Calculated properties

crystal & space group & system & experiment & method & remark & result \\
\hline
cubic PtCu & Pm-3m & - & - & revPBE & - & near-Fermi-level density of states (DOS, window half-width ≈ 0.2 eV) 1.055 states/eV per atom; ⟨v_F⟩ 3.097 10⁵ m/s \\
cubic BAl3N4 & P-43m & - & - & PBE & - & ε_s 10.0 \\
MgO & - & - & longitudinal speed of sound 9.709 km/s (rock salt, 293 K, Hill average of single-crystal constants, resonance), transverse speed of sound 5.964 km/s (periclase, polycrystal, 307.6 K), Debye temperature 940 K & PET-OMat-S (machine-learned potential) & - & longitudinal wave speed c_L in a polycrystal 9.419 km s⁻¹; polycrystalline transverse sound velocity 5.794 km s⁻¹; θ_D from the mean sound velocity 894.4 K \\
trigonal GaAlAs2 & P3m1 & under biaxial strain of +1.5% in the (0001) plane, other dimensions fixed & - & PBEsol & - & electron effective mass 0.06 m_e \\
Zn5SSe3Te & Imm2 & - & - & RPBE & - & volume per atom 25.9 Å³ per atom \\
Ni3Sn2Sb2 & C2/m & -1% biaxial strain in the (001) plane & - & PBEsol & - & theoretical band gap 0.00 eV \\
Co3PdSi4 & R3 & +0.5% uniaxial strain along [0001] & - & GFN1-xTB (tight binding) & - & volume per atom 12.3 Å³ per atom \\
rhombohedral Sb & R-3m & - & density 6.69 g/cm³ (grey), a = 4.307, c = 11.273 Å (A7, 299 K) & PBE & - & ρ 6.345 g/cm3; mean NN distance 2.950 Å; unit-cell parameter a 4.377 Å; c 11.53 Å; mean Sb-site bond distance (CN = 3) 2.950 Å \\
CaCu5-type LaNi5 & P6/mmm & +1% biaxial strain in the (0001) plane & - & r2SCAN & - & total magnetic moment per atom 0.28 μB/atom \\
rhombohedral AgCu3O2 & R-3m & - & - & SevenNet-l3i5 (machine-learned potential) & doubtful: it relaxed to a cell whose proportions differ from the given one's by over 8% & min. optical phonon freq. at Γ (imag. as negative) 35.76 1/cm \\
orthorhombic KYCu2O4 & Amm2 & - & - & TPSS & - & near-Fermi-level density of states (DOS, window half-width ≈ 0.2 eV) 0.255 states/eV per atom; spin polarisation of the electronic states near the Fermi level 23.16 % \\
HfNb2CN2 & I4mm & on the lattice of HfZr2CN2 & - & PBE & - & mean NN distance 2.234 Å; mean Nb-site bond distance (CN = 6) 2.318 Å \\
orthorhombic FePtPdNi & Pmmm & - & - & PET-OMat-S (machine-learned potential) & without LO-TO splitting & top zone-centre optical mode 224 1/cm \\
monoclinic Si5GeN8 & Pm & - & - & SevenNet-0 (machine-learned potential) & - & volume per atom 10.9 Å³ per atom \\
rhombohedral HfWTi3C5 & R3m & (0001) plane strained biaxially by -0.5% & - & r2SCAN & - & theoretical band gap 0.00 eV \\
triclinic MoTe4Br & P-1 & - & - & r²SCAN+D3(BJ) & - & unit-cell parameter a 6.845 Å; lattice parameter b 7.875 Å; c 7.925 Å; ρ 6.248 g/cm3; mean NN distance 2.757 Å; d_min(Br–first shell) 2.959 Å \\
hexagonal Sn & P6_3/mmc & under biaxial strain of +1.6% in the (11-20) plane, other dimensions fixed & - & PBEsol & - & mean NN distance 2.854 Å; d_min(Sn–first shell) 2.854 Å; maximum first-shell bond length around tin 2.883 Å \\
cubic perovskite AgTaO3 & - & (001) plane strained biaxially by -2% & - & GW (G₀W₀@PBE) & - & theoretical band gap 2.74 eV \\
CrFeAs2 & P-3m1 & +1% biaxial strain in the (0001) plane & - & WC & - & total magnetic moment per atom 0.62 μB/atom \\
NiAs-type ScTe & P63/mmc & +2% biaxial strain in the (0001) plane & - & PBE & - & theoretical band gap 0.00 eV \\
Ba4HfO6 & R-3c & -0.5% biaxial strain in the (0001) plane & - & PBE & - & unit-cell parameter a 10.40 Å; c 12.96 Å; ρ 6.762 g/cm3; mean NN distance 2.361 Å; d_min(O–first shell) 2.130 Å; maximum first-shell bond length around oxygen 2.130 Å \\
orthorhombic Sr3Ru2SnO9 & Cmmm & (001) plane strained biaxially by -1.5% & - & PBE & - & total magnetic moment per atom 0.28 μB/atom \\
tetragonal EuNaInHg & P4/nmm & - & - & r2SCAN & - & total magnetic moment per atom 1.79 μB/atom \\
Bi2Sb4Se6Te3 & - & sheet & - & PBE0@PBE & - & theoretical lowest direct band-gap energy E_dir 2.001 eV \\
tetragonal Be12Pt & I4/mmm & uniaxial strain ∥ [001]: +1.5% & - & PBE & - & near-Fermi-level density of states (DOS, window half-width ≈ 0.4 eV) 0.153 states/eV per atom; E_strained − E_unstrained 1.773 meV/atom; uniaxial stress (+ tensile, − compressive) 4.305 GPa \\
trigonal MgZn2S2Se & P3m1 & - & - & GW (G₀W₀@PBE) & - & theoretical band gap 2.58 eV \\
TaSnTe4 & - & sheet, +1% biaxial strain in its plane & - & PET-OMAD-S (machine-learned potential) & without LO-TO splitting & top zone-centre optical mode 179 1/cm \\
trigonal Ga7InP8 & P3m1 & - & - & PBEsol & - & ρ 4.265 g/cm3; mean NN distance 2.367 Å; unit-cell parameter a 3.868 Å; c 25.57 Å; mean In-site bond distance (CN = 4) 2.479 Å \\
trigonal Hf2NbO6 & P-3m1 & (0001) plane strained biaxially by -1.5% & - & PBEsol & - & near-Fermi-level density of states (DOS, window half-width ≈ 0.2 eV) 0.614 states/eV per atom; E_strained − E_unstrained 4.214 meV/atom; ⟨σ_∥⟩ (tension positive) -4.669 GPa \\
rhombohedral ScInN2 & R-3m & uniaxial strain ∥ [0001]: -1.5% & - & PBE & - & theoretical lowest direct band-gap energy E_dir 1.495 eV \\
trigonal Ag3AuI4 & P3m1 & under biaxial strain of -1.5% in the (0001) plane, other dimensions fixed & - & PBE+D3(BJ) & - & mean NN distance 2.860 Å; d_min(Ag–first shell) 2.855 Å; maximum first-shell bond length around silver 2.925 Å \\
B2NSb & P3m1 & +2% biaxial strain in the (0001) plane & - & r2SCAN & - & density of states at the Fermi level 0.202 states/eV per atom \\